First-principles data

crystal & system & theory & remark & result \\
\hline
SiH$_{2}$Cl(ads) on C54-TiSi$_{2}$(111) (Si-term., 17.6 Ti/nm² preadsorbed) & A = 1.36 nm² & rev-vdW-DF2 & the program warned about an electronic state; an adsorbed state may be short-lived & shortest Si-Ti distance (adsorbate Si, surface Ti) 2.42 angstrom; shortest H-Ti distance (adsorbate H, surface Ti) 2.04 angstrom; shortest Cl-Ti distance (adsorbate Cl, surface Ti) 2.46 angstrom; longest Si-H bond length in the adsorbate 1.63 angstrom; adsorbate Si–Cl bond length 2.39 angstrom \\
atomic Si adsorbed on Si/Ti-terminated Ti5Si3(0001) & - & rev-vdW-DF2 & the program warned about an electronic state & shortest Si-Ti distance (adsorbate Si, surface Ti) 2.42 angstrom; minimum Si-Si bond length between adsorbate and surface 2.51 angstrom \\
SiH2Cl2 adsorbed on bare Ti(0001) & coverage 0.84 per nm², reacted: split into SiH (on Ti), H (on Ti) and 2 × Cl (on Ti), 1 Si-H and 2 Si-Cl bonds opened & vdW-DF2 & - & shortest adsorbate–surface Si–Ti distance 2.54 angstrom \\
SiBrI$_{2}$(ads) on TiSi(210) (Si-term., b < c < a) & - & rev-vdW-DF2 & some starts fell apart, so it may be short-lived & shortest Si-Ti distance (adsorbate Si, surface Ti) 2.50 angstrom; shortest I-Ti distance (adsorbate I, surface Ti) 2.85 angstrom; adsorbate Br–Si bond length 2.29 angstrom; longest Si-I bond length in the adsorbate 2.73 angstrom \\